Computed values

* near-interface V_N, SiO2 on the polar faces of Al0.25Ga0.75N, 3.2 Å into the Al0.25Ga0.75N from interface 2, the N face, (000-1), of Al0.25Ga0.75N against SiO2, at a site bonded to 2 Al + 2 Ga: HISS (remark: one site in one model; includes a wider rearrangement of the stack; not converged with the cell's size; the same calculation in HSE06 missed its lab check) transition level above valence band of Al0.25Ga0.75N (+2/+1) 1.75 eV, transition level above valence band of Al0.25Ga0.75N (+1/0) 4.10 eV, transition level above valence band of Al0.25Ga0.75N (0/-1) 4.27 eV
* missing Al atom near the interface of an Al2O3 film on Al0.25Ga0.75N(0001), 6.0 Å into the Al0.25Ga0.75N from interface 1, the Ga face, (0001), of Al0.25Ga0.75N against Al2O3, at a site bonded to 4 N: r²SCAN (remark: one site in one model; a metastable level in HSE06; a broken-symmetry spin state; the same calculation in HSE06 missed its lab check) transition level above valence band of Al0.25Ga0.75N (+1/0) 0.23 eV
* Ga-on-Si substitution near the Si3N4/polar Al0.25Ga0.75N interfaces, 0.8 Å into the amorphous Si3N4 from interface 2, the N face, (000-1), of Al0.25Ga0.75N against Si3N4, at a site bonded to 4 N: HISS (remark: one site in one model; the same calculation in HSE06 missed its lab check) transition level above valence band of Al0.25Ga0.75N (0/-1) 1.44 eV